[r²SCAN+rVV10] polar o-ZrO2 with 6.25% of the cations replaced by Mn and 3.12% of the O sites left vacant as compensation, cell and ions relaxed to zero stress, single Zr30Mn2O62 SQS cell: mean Bader charge on Mn atoms = 1.50 e, mean Bader charge on Zr atoms = 2.68 e, mean Bader charge on O atoms = -1.35 e
[r²SCAN+rVV10] ZrO2:Mn (3.12 cat%) in the monoclinic P21/c phase with compensating V_O on 1.56% of sites, cell and ions relaxed to zero stress, single Zr31MnO63 SQS cell: mean Bader charge on Mn atoms = 1.52 e, mean Bader charge on Zr atoms = 2.68 e, mean Bader charge on O atoms = -1.34 e